Task: estimate the HISS result for the (11-20) surface of Rb2LiRhBr6 [P-3m1] (10.9 Å film).
Answer: electron affinity 3.95 eV

Q: What does HSE give for a (110)-cut slab of BaPdTe (~11 Å thick, indexed on the ordered crystal's axes, outermost Ba replaced by Sr)?
A: The electron affinity is 2.88 eV.

Task: estimate the SOGGA result for an isolated sheet of PtOF2.
Answer: electron affinity 7.95 eV

Q: What does HSEsol give for NaPSe3 (110) [C2/m] (12.0 Å thick layer)?
A: The electron affinity is 3.93 eV.

Q: What does DFT-LDA give for Pb5CdS6 (10-10) [P-3m1] (7.1 Å thick layer)?
A: The electron affinity is 4.41 eV.

Task: estimate the r²SCAN result for Sr2ScO3F (100) [P4/nmm] (8.0 Å thick layer).
Answer: electron affinity 0.97 eV

Task: estimate the HSE result for an isolated sheet of CBiO3.
Answer: electron affinity 2.60 eV

Q: What does rev-vdW-DF2 give for an isolated sheet of Sn2S3Se [C2/m] (2L)?
A: The electron affinity is 5.53 eV.

Q: What does GGA-PBEsol give for FrKI2 (10-10) [R-3m] (12.0 Å thick layer)?
A: The electron affinity is 2.10 eV.

Task: estimate the HISS result for an isolated sheet of NiTeS (remark: doubtful).
Answer: electron affinity 4.38 eV

Q: What does r2SCAN+D3(BJ)-ATM give for a sheet of InAlS3 [C2/m] (1 layer)?
A: The electron affinity is 5.05 eV.

Task: estimate the WC result for Hg2ZnS3 (010) [Cmc21] (3.5 Å thick layer).
Answer: electron affinity 4.19 eV

Q: What does HISS give for cesium sodium iron chloride double perovskite (110) (14.5 Å thick layer)?
A: The electron affinity is 4.51 eV.

Q: What does HSE give for InAlSbAs (11-20) [P3m1] (13.0 Å thick layer)?
A: The electron affinity is 3.89 eV.

Task: estimate the r2SCAN-L result for the (100) surface of MgAl2GeN4 [I-42m] (11.3 Å film).
Answer: electron affinity 5.80 eV

Task: estimate the GGA-PBEsol result for Ca2Ti3O8 (110) [C2/m] (15.7 Å thick layer).
Answer: electron affinity 3.34 eV